{"compound": "bare NiAl(110)", "system": "surface Ni atom (bonded to 6 Al and 4 Ni, and to C of the adsorbate; 0.1 Å above the adsorbate-free surface's top heavy atom) beside intact adsorbed CF2, coverage 1.08 per nm²", "method": "r2SCAN ΔSCF on r2SCAN+rVV10 geometries", "remark": "its lab check passed, but had no case like this; at best metastable, as a reacted form is lower", "binding energy of the Ni 2p3/2 photoemission line (zero at the Fermi level, calibrated using one measured line) [eV]": 853.54, "Ni 2p3/2 binding energy shift relative to the substrate peak [eV]": 0.66, "Ni 2p3/2 initial-state shift vs. the substrate line [eV]": 0.86, "final-state (screening) contribution to the Ni 2p3/2 binding energy shift from the substrate line [eV]": -0.20}
{"compound": "bare NiSi(010), in the setting Pnma, whose b is the shortest axis", "system": "surface Ni atom (bonded to H and 4 Si; 0.1 Å above the adsorbate-free surface's top heavy atom) beside intact adsorbed SiH3Cl, coverage 0.89 per nm²", "method": "r2SCAN ΔSCF on r2SCAN+rVV10 geometries", "remark": "its lab check passed, but had no case like this; the thin slab distorts; the surface is metastable, as it has a lower form; partly dissociated, with a bond stretched by over 18%; its calibration, in a metal, may not carry over; at best metastable, as a reacted form is lower", "binding energy of the Ni 2p3/2 photoemission line (zero at the Fermi level, calibrated using one measured line) [eV]": 852.92}